Computed values

Ti4NbN5 [C2/m] was studied in DFT-r2SCAN, where its volumetric mass density equals 6.05 g/cm3, its E_compound − E_competing phases equals 41 meV atom⁻¹, its cohesive energy (E_coh) equals 6.68 eV atom⁻¹ and its D(EF) equals 0.41 per eV per atom.

Within r²SCAN+rVV10, Bi23CmSe30S6 [Cm] is found to have a volumetric mass density of 7.08 g/cm3, an E_compound − E_competing phases of 95 meV atom⁻¹ and a cohesive energy (E_coh) of 3.13 eV atom⁻¹.

WOs3Ir3 [P6_3/m] was studied in DFT-r2SCAN, where its volumetric mass density equals 22.11 g/cm3, its E_compound − E_competing phases equals 26 meV atom⁻¹, its cohesive energy (E_coh) equals 7.86 eV atom⁻¹ and its D(EF) equals 0.49 per eV per atom.

Cr2SnF8 [P-1] was studied in DFT-r2SCAN, where its volumetric mass density equals 3.90 g/cm3, its E_compound − E_competing phases equals 14 meV atom⁻¹ and its cohesive energy (E_coh) equals 4.47 eV atom⁻¹.

Within DFT-r2SCAN, Hf4Zr3SbO16 [P1] is found to have a volumetric mass density of 8.22 g/cm3, an E_compound − E_competing phases of 67 meV atom⁻¹ and a cohesive energy (E_coh) of 7.20 eV atom⁻¹.

AgSi2H2Br [P2_1/m] was studied in DFT-r2SCAN, where its volumetric mass density equals 3.36 g/cm3, its E_compound − E_competing phases equals 136 meV atom⁻¹ and its cohesive energy (E_coh) equals 3.10 eV atom⁻¹.

RhIr2 [P-3m1] was studied in DFT-r2SCAN, where its volumetric mass density equals 19.21 g/cm3, its E_compound − E_competing phases equals 10 meV atom⁻¹, its cohesive energy (E_coh) equals 6.58 eV atom⁻¹ and its D(EF) equals 0.92 per eV per atom.

K2Hf3Pd9As3P4 [P-6] was studied in r²SCAN+rVV10, where its volumetric mass density equals 8.98 g/cm3, its E_compound − E_competing phases equals 27 meV atom⁻¹, its cohesive energy (E_coh) equals 4.82 eV atom⁻¹ and its D(EF) equals 0.41 per eV per atom.

Within DFT-r2SCAN, Al23SnB8N32 [P1] is found to have a volumetric mass density of 3.38 g/cm3, an E_compound − E_competing phases of 258 meV atom⁻¹ and a cohesive energy (E_coh) of 5.77 eV atom⁻¹.

NbSb3O8 [P-1] was studied in DFT-r2SCAN, where its volumetric mass density equals 6.07 g/cm3, its E_compound − E_competing phases equals 6 meV atom⁻¹ and its cohesive energy (E_coh) equals 4.93 eV atom⁻¹.

Hf2Ni3PdAl2 [Pn-3m] was studied in DFT-r2SCAN, where its volumetric mass density equals 9.94 g/cm3, its E_compound − E_competing phases equals 51 meV atom⁻¹, its cohesive energy (E_coh) equals 5.40 eV atom⁻¹ and its D(EF) equals 0.63 per eV per atom.

Co3Ni3Pt8 [C2/m] was studied in DFT-r2SCAN, where its volumetric mass density equals 16.61 g/cm3, its E_compound − E_competing phases equals 47 meV atom⁻¹, its cohesive energy (E_coh) equals 5.35 eV atom⁻¹ and its D(EF) equals 0.79 per eV per atom.